Simulation summary

| Compound | Space group | System | Method | Remark | Result | observed |
|---|---|---|---|---|---|---|
| monoclinic Ru1 Sc5 | C2/m | - | r2SCAN meta-GGA | without LO-TO splitting | ω$_{max}$(Γ) 269 cm^-1 | - |
| monoclinic Ga1 Ir1 Mo4 Nb2 | Pm | - | SOGGA11 | - | formation enthalpy -0.22 eV per atom | - |
| tetragonal Hg1 Pb1 S2 | P-4m2 | - | GGA-PBEsol | - | electron effective mass m* 0.26 m0 | - |
| Ni2In-type MnCoGe | - | +2.4% biaxial strain in (10-10), no Poisson relaxation | PET-OMat-S (machine-learned potential) | without LO-TO splitting | ω$_{max}$(Γ) 267 cm^-1 | - |
| monoclinic K1 O3 Zr1 | C2/m | - | HSE06+BSE | - | E$_b$ (lowest direct exciton) 1.949 eV; lowest dipole-allowed exciton energy 3.476 eV; real part of the complex refractive index at 589 nm with excitonic effects 1.969 | - |
| monoclinic Lu2 Nb1 Se8 Ta1 | C2 | - | BEEF-vdW | - | volume per atom 25.0 Å3/atom | - |
| rhombohedral Ba3 La4 O9 | R3 | - | r2SCAN meta-GGA | - | maximum phonon frequency at Γ (simulation cell) 594.8 cm^-1 | - |
| cubic F1 Rb3 Se1 | Pm-3m | - | GAM | - | computed lowest direct band-gap energy E$_{dir}$ 1.635 eV | - |
| monoclinic Ag2 Cd1 Se3 Si1 Te1 | Cm | +3% biaxial strain in (100), no Poisson relaxation | GGA-PBEsol | - | E$_{strain}$ 15.95 meV atom⁻¹; mean in-plane stress σ$_∥$ (positive = tensile) 3.072 GPa | - |
| orthorhombic Ga2 N1 P1 | Pmc2$_1$ | - | r2SCAN meta-GGA | - | maximum phonon frequency at Γ (simulation cell) 591.6 cm^-1; energy of mixing ΔE$_{mix}$ (reference states: GaN and GaP, both in space group P63mc) 184.1 meV atom⁻¹ | - |
| monoclinic Ga1 In1 P6 Y4 | Cm | - | HSE06 hybrid DFT | - | computed band gap 0.42 eV | - |
| D03 Cu$_3$Al | - | under uniaxial strain of -0.75% in the [111] direction | r2SCAN meta-GGA | - | lattice parameter a 5.773 Å; density ρ 7.513 g/cc; average distance from each atom to its closest neighbor 2.485 Å; smallest first-neighbour distance of copper 2.485 Å; largest Cu–ligand distance in the first coordination shell 2.505 Å; average transverse strain 0.137 % | unstrained Cu3Al (β1, Fm-3m): a = 5.84 Å (unstable phase, about 300 C) |